First-principles data

[LAK on r2SCAN geometries] amorphous InGaZnO4 of low density (5.24 g/cm³), In atom (neighbours O at 2.10, 2.12, 2.13, 2.13 and 2.20 Å; nearest metal Ga at 2.91 Å; 2.89 Å from the defect) at interstitial H (charge +1; as a hydroxyl; nearest metals In at 2.6 Å, In at 2.6 Å, In at 2.9 Å, Ga at 3.1 Å and In at 3.1 Å) (remark: such values missed their lab check, which had only other elements; a learned potential made the glass): C_Q (e²qQ/h) of ¹¹⁵In = 247 MHz, asymmetry η_Q of the quadrupole coupling tensor = 0.83
[DFT-LDA] zinc blende AlN with Lu on 4.17% of the cation sites, stress-free, one quasi-random Al46Lu2N48 cell (remark: not checked against measurements): E − E_wz = 50.8 meV per formula unit
[r2SCAN+rVV10] Ge(100)-(2×1), with one H on each dimer atom, reaction Ge-H* + BCl3 → Ge-BCl2* + HCl, 1.28 nm² cell (remark: not checked against measurements): reaction energy with the products still adsorbed, referenced to the separated reactants = 0.30 eV, reaction energy between isolated reactants and isolated products = 0.51 eV, byproduct desorption energy, E_des = 0.21 eV
[RPBE + harmonic transition-state theory on rescaled r2SCAN geometries and vibrations] cubic copper [Fm-3m], interstitial carbon diffusion, p(CH4) = p(H2) = 1 bar, assuming a dilute solution and no compound formation (remark: the same calculation in r2SCAN missed its lab check on diffusivities): log10 P (permeability in atoms/m/s, T = 100 °C) = -34.4, log10 P (permeability in atoms/m/s, T = 400 °C) = -6.3, log10 P (permeability in atoms/m/s, T = 800 °C) = 6.9
[HSE06 hybrid DFT] beta-trisilicon tetranitride [P63/m], niobium dopant on a silicon site, net magnetization 0 μB (q = -3), 1 μB (q = -4), metastable geometry for q = -3 (remark: one charge is never the lowest (negative U); an unsure charge correction; such barriers missed their lab check, and real ones can be far lower): classical electron-capture energy barrier from the crossing of the configuration-coordinate curves, initial charge -3 = 0.00 eV, nonradiative electron capture barrier in the Marcus approximation, charge state -3 before capture = 0.00 eV
[HSE06 hybrid DFT] ZrO2 [Pca21], interstitial Au (remark: the guest may have taken a host atom's site): closest gold–oxygen distance, charge state -1 = 2.35 Å
[harmonic transition-state theory on r2SCAN+rVV10//rev-vdW-DF2] ligand dissociation step AlH(Me-amd)(ad) → AlH(ad) + Me-amd(ad) on the Al/Ni-terminated (110) face of NiAl, Me-amd: N,N'-dimethylacetamidinate (remark: the same calculation in rev-vdW-DF2 missed its lab check on barriers; the saddle has no imaginary mode on a rigid slab): log₁₀ of the forward rate constant k_f (s⁻¹) at 200 °C = -5.4, log₁₀ of the forward rate constant k_f (s⁻¹) at 300 °C = -2.8, log₁₀ of the forward rate constant k_f (s⁻¹) at 400 °C = -0.9, common logarithm of the rate constant of the back reaction in s⁻¹ per site, at 300 °C and unit coverages = 5.6
[r2SCAN meta-GGA] Ca3Pd [Pnma], r2SCAN structure, axes c < a < b: G/A (ballistic) across (111) = 0.275 ×10¹⁵ S/m²
[DFT-LDA] zinc blende GaN with Zn on 8.33% of the cation sites and Zr on 8.33% of the cation sites, stress-free, one quasi-random Ga40Zn4Zr4N48 cell (remark: not checked against measurements): a-axis length = 4.502 Å
[HSE06 on r2SCAN geometries] amorphous In2O3 (a-In2O3), O atom (neighbours In at 2.06 Å (which has 6 O), In at 2.09 Å (5 O), In at 2.09 Å (5 O); 2.43 Å from the defect) at an O vacancy holding two H (charge 0; as two H on metals; the missing O was bonded to 4 In; nearest metals In at 1.8 Å, In at 2.4 Å, In at 2.5 Å, In at 3.1 Å and In at 3.7 Å) (remark: such values missed their lab check; a learned potential made the glass; the sign means little, as η is near 1): ¹⁷O quadrupolar coupling constant C_Q = 3.55 MHz, asymmetry η_Q of the quadrupole coupling tensor = 0.88
[r2SCAN-D4//ωB97X-D3(BJ)] electron-induced fragmentation of gas-phase NS into S⁺, a neutral nitrogen atom and 2 outgoing electrons (remark: not checked against measurements): minimum energy thermochemically required for the reaction at 0 K = 15.19 eV
[transition-state theory on r2SCAN+rVV10 (no better than guessing on published processes)] bare W(110) surface relative to amorphous SiO2 with 4.1 OH nm⁻², initial uptake of (cyclopentadienyl)tris(dimethylamido)hafnium after the inhibitor benzotriazole (100 Pa; a full layer wherever it stays), partial pressure of the precursor: 10 Pa (remark: this method missed its lab check on sticking probabilities; first steps on ideal surfaces, not a film's selectivity; one patch of a glass that a learned potential made; the slab has a lower form; this approach missed its lab check on selectivity; uptake on SiO2 is rough; uptake on W(110) is rough): log10 of the uptake rate ratio of W(110) to SiO2 at 150 °C = -9.0, log10 of the uptake rate ratio of W(110) to SiO2 at 250 °C = -7.0, log10 of the uptake rate ratio of W(110) to SiO2 at 350 °C = -6.5
[B2GP-PLYP-D3(BJ)//ωB97X-D3(BJ)] the gas-phase dissociative electron attachment e⁻ + SnMeBr2 → SnBr2⁻ + CH3 (remark: not checked against measurements): minimum energy thermochemically required for the reaction at 0 K = -0.77 eV
[scalar-relativistic PBE0] an isolated pair of neutral I and Lu atoms, lowest electronic state found, classical scattering by the repulsive part of the potential, by centre-of-mass energy (remark: not checked against measurements): MTCS at 100 eV = 5.84 Å², MTCS at 300 eV = 3.68 Å², MTCS at 1000 eV = 2.07 Å², MTCS at 3000 eV = 1.16 Å²
[transition-state theory on optB88-vdW//r2SCAN+rVV10] amorphous Al2O3 surface bearing 7.2 OH groups per nm², (3-aminopropyl)triethoxysilane adsorbed, supercell area 1.11 nm², p_gas = 10 Pa (remark: not checked against measurements; crowded by its periodic images; one patch of a glass that a learned potential made; the slab has a lower form): log10 θ_eq of the intact molecule at 250 °C, neglecting reactions = 0.0
[PBEsol + Landauer transport] the FeB-type TiSi(010) / 7.7 F atoms per nm² / FeB-type TiSi(010) junction, listed from the bottom up, close-packed rows parallel (remark: the same calculation in r2SCAN missed its lab check on sharp joins of pure metals; an idealized interface): areal resistance = 6.08 fΩ m², R̄ = 61.1 %, areal Landauer conductance = 0.1005 ×10¹⁵ S/m²